Simulation summary

Formula & Space group & Case & Theory & Remark & Result \\
\hline
a-In–Ga–Zn–O with cation ratio In:Ga:Zn = 1:1:4 & - & O atom (bonded to 1 In and 3 Zn; 2.67 Å from the defect) (the lower in shift of 2 such) at an O vacancy with one H 4.2 Å away (charge -1; as H on metal; the missing O was bonded to 4 Zn; the metals nearest to the vacant site are Zn at 1.5 Å, Zn at 1.7 Å, In at 2.1 Å, Zn at 2.7 Å and Zn at 3.3 Å) & r2SCAN & not checked against measurements; a learned potential made the glass; it may ionize in a larger cell; metals trap two of the electrons, and in HSE06 such forms are almost never as stable as charge +1; without the cell's charged background, about 0.2 eV higher per unit of positive charge; with the core hole its sign may differ & O 1s binding energy shift in the initial-state approximation, relative to the O mean in the pristine film -0.51 eV; defect-induced initial-state shift in the O 1s binding energy of the same atom -0.35 eV \\
Rh & Fm-3m & free-standing 2.96 nm thick (110) film, 22 atomic layers & r2SCAN & not checked against measurements; magnetic here, unlike the bulk, perhaps spuriously & E − E_bulk per atom at 0 K 0.150 eV per atom; excess energy per unit nominal surface area at 0 K 2.58 J m-2 \\
a-In-Zn-O (cation ratio In:Zn = 1:3) & - & Zn atom (bonded to 4 O; 2.80 Å from the defect) at an O vacancy holding one H (charge -1; as H on metal; the missing O was bonded to 1 In and 3 Zn; nearest metals Zn at 1.3 Å, In at 2.0 Å, Zn at 2.1 Å, Zn at 2.3 Å and Zn at 3.1 Å) & HSE06 on r2SCAN geometries & such values missed their lab check; a learned potential made the glass; it may ionize in a larger cell; metals trap two of the electrons, and in HSE06 such forms are almost never as stable as charge +1 & C_Q(⁶⁷Zn) 30.7 MHz \\
diniobium nitride & P-31m & Cl interstitial, another low-energy site, Cl coordinated by 6 Nb and 1 N, host N displaced off its lattice sites, 2.07 Å from the nearest ideal Nb site & r2SCAN & - & closest Cl-Nb contact 2.32 angstrom; closest Cl-N contact 2.78 angstrom; off-centre distance of Cl from the nearest N vacancy site 2.3 angstrom \\
rhombohedral bismuth telluride & R-3m & substitutional Ru on the Bi site, optimal growth conditions for doping, Ru at -0.34 eV and Bi at 0 eV on a chemical-potential scale where the pure elements are 0 & r2SCAN+rVV10 with HSE06 band edges & not checked against measurements & E_f(q = +1, EF = E_VBM) 1.67 eV; E_f(q = 0, EF = E_VBM) 1.80 eV; E_f(q = -1, EF = E_VBM) 2.16 eV; E_f(q = -3, EF = E_VBM) 4.31 eV; ΔHf (EF = E_VBM + Eg/2) 1.74 eV \\
clean Ir(111) surface & - & band of the umbrella of CH3 bonded to Si (2 modes per cell) at the reacting site after the step SiMe3* → SiMe2* + Me* (earlier: SiMe3(NMe2) dissociates at its bond to NMe2), simulation cell of 1.0 nm² & PBEsol & such values missed their lab check in r2SCAN+rVV10; the product may have lower forms & harmonic vibrational frequency (intensity-weighted average) 1184 1/cm \\
Ta(CH3)3Cl2(ads) → Ta(CH3)3Cl(ads) + Cl(ads) on Al-terminated Al3Ta(110) at an Cl precoverage of 7.2 nm⁻² & - & A = 1.4 nm² & r2SCAN+rVV10//rev-vdW-DF2 & the same calculation in rev-vdW-DF2 missed its lab check on clean surfaces' barriers; the surface itself rearranges; the layer rearranges into a lower form than its reference; the layer has a lower arrangement that the search missed; the barrier may be far too high, as the path may not begin at the reactant's lowest pose; counts from the reactant's rearranged layer; may include a further rebuilding of the surface; only an estimate, as no saddle converged & activation energy (Ea) relative to the adsorbed reactant state 1.91 eV \\
the reaction Ru(CH2CHCHCH2)(CO)3* → Ru(CH2CHCHCH)(CO)3* + H* on Ru(0001) precovered with 7.5 CO per nm² & - & 1.59 nm² cell & RPBE//rev-vdW-DF2 & it binds differently on the clean surface & ΔEa,app (covered − clean), with gas-phase reference states 3.41 eV \\
amorphous In-Ga-Zn oxide (In:Ga:Zn = 5:1:3) & - & O atom (bonded to 2 In and 2 Zn; 2.87 Å from the defect) at an O vacancy (charge +2; the missing O was bonded to 3 In and 1 Zn; nearest metals Zn at 2.2 Å, In at 2.4 Å, In at 2.5 Å, In at 2.6 Å and In at 3.0 Å) & LAK on r2SCAN geometries & such values missed their lab check; a learned potential made the glass; the sign means little, as η is near 1 & ¹⁷O C_Q -2.04 MHz \\
aqueous conversion of [Ce(C7H3NO4)(H2O)6]⁺ (capped square antiprismatic, doublet, ligand bound by 2 carboxyl O and 1 ring N) to [Ce(C7H3NO4)(H2O)5]⁺ (dodecahedral, doublet, ligand bound by 2 carboxyl O and 1 ring N) & - & balanced by liquid water; ligand, in any protonation state: dipicolinate & PBE0-D3(BJ)/SMD//B3LYP-D4 with no outer waters & not checked against measurements & ΔG°(25 °C) -2.7 kJ/mol \\
ordered Hf0.5Zr0.5O2 & P-1 & substitutional Fe on the Hf site, alloy with ordered site occupancies & HSE06 & this method missed its lab check & lowest stable defect charge state -2 e \\
corundum (alumina) & - & substitutional Mn on the Al site, overall spin moment 3 μB when the defect charge is +1, 4 μB when it is 0 & DD-r2SCAN & - & (+/0) defect level above the top of the valence band 3.22 eV; (+/0) defect level below the bottom of the conduction band 6.93 eV \\
the aqueous cleavage of the Zr-N bond of ZrF3-NH2 (a cluster model of the oxidised surface of a nitride of Zr) by acid hydrolysis with H3O⁺ & - & 3 further explicit waters, etchant at 1 mol/L, hydrolysis & B3LYP-D4/C-PCM & this method missed its lab check; the metal has fewer neighbors than in many solids, so may react far more easily than its film; the metal may hold too few waters; ωB97M-V's barriers on metals are below measured ones & free-energy increase ΔG at 25 °C between the two states identified by ωB97M-V as setting the barrier 56.0 kJ/mol \\
gaseous ZrCl4(py) & - & name: tetrachloro(pyridine)zirconium & G0W0@ωB97X-D3(BJ)//ωB97X-D3(BJ) & not checked against measurements & electron binding energy of occupied level 19, numbered downward from the highest with degenerate levels taken together 21.6 eV; electron binding energy of occupied level 20, numbered downward from the highest with degenerate levels taken together 23.8 eV; electron binding energy of occupied level 21, numbered downward from the highest with degenerate levels taken together 24.0 eV; electron binding energy of occupied level 22, numbered downward from the highest with degenerate levels taken together 24.3 eV; electron binding energy of occupied level 23, numbered downward from the highest with degenerate levels taken together 25.3 eV; electron binding energy of occupied level 24, numbered downward from the highest with degenerate levels taken together 26.3 eV \\
Mn at the Ta-terminated Cu(111)/B1-TaN(111) coincidence interface & - & A = 0.72 nm² per solute, coincidence lattice of 13:9 surface meshes, azimuthal rotation 13.9°, TaN strained by -2.3% and -2.3% & PBEsol & the same calculation in r2SCAN missed its lab check; an idealized interface, with no sites tried inside the TaN; the partner has distorted; the conductor would break within itself first & Rice-Wang change in work of separation per solute atom, solute on the TaN fracture surface (negative if embrittling) 0.30 eV \\
amorphous InGaZnO4 with 6.9 OH/nm² & - & band of the antisymmetric Zn-O stretch of O bonded to Hf and two Zn (one mode per cell) at the reacting site after the step O-H* + O-HfCl3* → (O)2HfCl2* + HCl (earlier: HfCl4 binds at O-H and loses Cl as HCl), simulation cell of 1.2 nm² & PBEsol & such values missed their lab check in r2SCAN+rVV10; one small patch, and a learned potential made the glass; the product may have lower forms; less sure, as it couples to atoms that were held & harmonic wavenumber 419 1/cm \\